Computed values

r²SCAN+rVV10 predicts that Ag2RhSiSe5 (P21) has a density of 6.10 g/cm^3, an E_hull (compound itself excluded from the hull) of 71 meV atom⁻¹ and an E_coh of 3.71 eV atom⁻¹. r²SCAN+rVV10 gives Cu2TiO3(SeO3) (#2) a density of 4.90 g/cm^3, an E_hull (compound itself excluded from the hull) of 51 meV atom⁻¹ and an E_coh of 4.84 eV atom⁻¹. r²SCAN+rVV10 predicts that BiMnRhSe4 (C2/m) has a density of 7.30 g/cm^3, an E_hull (compound itself excluded from the hull) of 48 meV atom⁻¹ and an E_coh of 3.80 eV atom⁻¹. r²SCAN predicts that TiGeRuO6 (P42nm) has a density of 5.77 g/cm^3, an E_hull (compound itself excluded from the hull) of 35 meV atom⁻¹ and an E_coh of 5.62 eV atom⁻¹. r²SCAN+rVV10 predicts that Ag2TeO2 (#7) has a density of 7.63 g/cm^3, an E_hull (compound itself excluded from the hull) of 57 meV atom⁻¹, an E_coh of 3.52 eV atom⁻¹ and an electronic density of states at the Fermi level N(E_F) of 0.12 per eV per atom. r²SCAN gives Nb2Ni3P4 (#164) a density of 6.46 g/cm^3, an E_hull (compound itself excluded from the hull) of 30 meV atom⁻¹, an E_coh of 5.24 eV atom⁻¹ and an electronic density of states at the Fermi level N(E_F) of 0.58 per eV per atom. r²SCAN predicts that BaAl2Ge (P4mm) has a density of 4.13 g/cm^3, an E_hull (compound itself excluded from the hull) of 167 meV atom⁻¹, an E_coh of 3.56 eV atom⁻¹ and an electronic density of states at the Fermi level N(E_F) of 0.30 per eV per atom. r²SCAN predicts that PtInSi2 (P-1) has a density of 8.06 g/cm^3, an E_coh of 4.68 eV atom⁻¹ and an electronic density of states at the Fermi level N(E_F) of 0.211 per eV per atom.